Compound & Symmetry & Functional & Result \\
\hline
HgZnTe2 & P-4m2 & PBEsol & crystallographic density D$_{x}$ 6.97 g/cm^3; signed distance to the hull of all other phases (positive above) 11 meV per atom \\
ZrFe$_{5}$Si$_{3}$ & Pnma & r²SCAN & crystallographic density D$_{x}$ 6.50 g/cm^3; signed distance to the hull of all other phases (positive above) 22 meV per atom; E$_{coh}$ 5.17 eV atom⁻¹; electronic DOS g(E$_{F}$) 0.51 per eV per atom \\
La$_{3}$YO$_{6}$ & Ia-3 & r²SCAN & crystallographic density D$_{x}$ 5.70 g/cm^3; signed distance to the hull of all other phases (positive above) 23 meV per atom; E$_{coh}$ 7.00 eV atom⁻¹ \\
TcBe$_{4}$Cd$_{3}$Sn$_{8}$P$_{16}$ & I-4 & r²SCAN & crystallographic density D$_{x}$ 4.48 g/cm^3; signed distance to the hull of all other phases (positive above) 98 meV per atom; E$_{coh}$ 3.45 eV atom⁻¹; electronic DOS g(E$_{F}$) 0.18 per eV per atom \\
MgZr$_{4}$N$_{5}$ & C2/m & r²SCAN & crystallographic density D$_{x}$ 6.47 g/cm^3; signed distance to the hull of all other phases (positive above) 29 meV per atom; E$_{coh}$ 6.65 eV atom⁻¹; electronic DOS g(E$_{F}$) 0.25 per eV per atom \\
Sr$_{2}$Pd$_{3}$P$_{3}$ & Immm & r²SCAN & crystallographic density D$_{x}$ 6.37 g/cm^3; signed distance to the hull of all other phases (positive above) -4 meV per atom; E$_{coh}$ 4.26 eV atom⁻¹; electronic DOS g(E$_{F}$) 0.26 per eV per atom \\
Ti$_{2}$NbC & C2/m & r²SCAN & crystallographic density D$_{x}$ 5.83 g/cm^3; signed distance to the hull of all other phases (positive above) 80 meV per atom; E$_{coh}$ 6.34 eV atom⁻¹; electronic DOS g(E$_{F}$) 0.82 per eV per atom \\
Hf$_{2}$Rh$_{5}$In & Pbam & r²SCAN & crystallographic density D$_{x}$ 12.97 g/cm^3; signed distance to the hull of all other phases (positive above) -34 meV per atom; E$_{coh}$ 6.15 eV atom⁻¹; electronic DOS g(E$_{F}$) 0.57 per eV per atom \\
Ti$_{5}$TaC$_{5}$O & C2/m & r²SCAN & crystallographic density D$_{x}$ 6.70 g/cm^3; E$_{coh}$ 7.33 eV atom⁻¹; electronic DOS g(E$_{F}$) 0.293 per eV per atom \\
HoPdSn & Pnma & r²SCAN & crystallographic density D$_{x}$ 9.95 g/cm^3; signed distance to the hull of all other phases (positive above) 10 meV per atom; electronic DOS g(E$_{F}$) 0.41 per eV per atom \\
Bi$_{3}$ScO$_{6}$ & Ia-3 & r²SCAN & crystallographic density D$_{x}$ 8.09 g/cm^3; signed distance to the hull of all other phases (positive above) 123 meV per atom; E$_{coh}$ 4.60 eV atom⁻¹ \\
CoAl$_{35}$As$_{36}$ & P-3m1 & r²SCAN & crystallographic density D$_{x}$ 4.75 g/cm^3; signed distance to the hull of all other phases (positive above) 321 meV per atom; E$_{coh}$ 3.54 eV atom⁻¹; electronic DOS g(E$_{F}$) 0.13 per eV per atom \\
ZrGa$_{26}$As$_{27}$ & F-43m & r²SCAN & crystallographic density D$_{x}$ 5.24 g/cm^3; signed distance to the hull of all other phases (positive above) 49 meV per atom; E$_{coh}$ 3.34 eV atom⁻¹; electronic DOS g(E$_{F}$) 0.04 per eV per atom \\
Ag3SbO4 & P-43n & r²SCAN & crystallographic density D$_{x}$ 6.85 g/cm^3; signed distance to the hull of all other phases (positive above) 136 meV per atom; E$_{coh}$ 3.43 eV atom⁻¹ \\
V$_{16}$Se$_{15}$S & Fmm2 & r²SCAN & crystallographic density D$_{x}$ 5.77 g/cm^3; signed distance to the hull of all other phases (positive above) 6 meV per atom; E$_{coh}$ 4.68 eV atom⁻¹ \\
Y$_{8}$Al$_{7}$RhO$_{24}$ & P-1 & r2SCAN0 & crystallographic density D$_{x}$ 5.65 g/cm^3; signed distance to the hull of all other phases (positive above) 8 meV per atom \\